compound, symmetry, system, method, remark, result
InAs (indium arsenide), -, "Zn(i) center, charge state +2", r2SCAN, the host's gap nearly or wholly closes in this functional, Zn–As bond-stretching force constant (4 nearest As neighbours) 1.6 eV/Å²; Zn–In bond-stretching force constant (3 nearest In neighbours) 1.2 eV/Å²; Zn–In stretching force constant for the 4th to 6th nearest In atoms 1.2 eV/Å²
CdTe (cadmium telluride), F-43m, "Al on Cd's site at the Te core of the Frank partial of interstitial type, partial with b = 1/3⟨111⟩ bounding a (111) stacking fault, ξ ∥ ⟨110⟩, lowest-energy core of those found, 1 defect per 18.5 Å of line length", r2SCAN, "not checked against measurements; includes the potential of a charged line, which depends on the cell", (+1/-1) transition level above the bulk valence band maximum for the defect at the dislocation core 0.81 eV